First-principles data

We ran PBEsol on rescaled r2SCAN geometries on brittle cleavage along a (0001) sheet of Ir solutes occupying Ru lattice sites in Ru (space group #194) (Ir coverage 3.95 atoms nm⁻² or 1 per 4 primitive 1×1 cells, no net cell charge, cleavage through a 2.13 Å interlayer gap) (remark: not checked against measurements) and found that its change in the rigid work of separation per Ir atom (from the pure crystal's) is -0.28 eV, its peak traction (in rigid separation, estimated at r2SCAN's peak opening) is 41.8 GPa and its relative change in the peak traction (from the pure crystal's, estimated at r2SCAN's peak opening) is -0.8 %.